Calculated properties

r²SCAN run on La₂IrGa₁₂ (space group P4/nbm, no. 125) finished: ⟨q_Bader⟩(La) = 1.43 e, ⟨q_Bader⟩(Ir) = -1.45 e, ⟨q_Bader⟩(Ga) = -0.12 e
r²SCAN run on Sc5TiZn4 (space group P4/mmm) finished: ⟨q_Bader⟩(Sc) = 1.36 e, ⟨q_Bader⟩(Ti) = -0.88 e, ⟨q_Bader⟩(Zn) = -1.48 e